{"compound": "W(110) with an ordered (2×1) O adlayer in triply coordinated sites at θ = 1/2", "system": "reaction WF6 → WF5* + F* (dissociative adsorption), 1.13 nm² cell", "method": "r2SCAN+rVV10", "remark": "a structure isn't fully relaxed; the saddle covers only part of the step; the saddle may be that of another motion", "Bader charge of the reacting F atom at the transition state [e]": -0.72}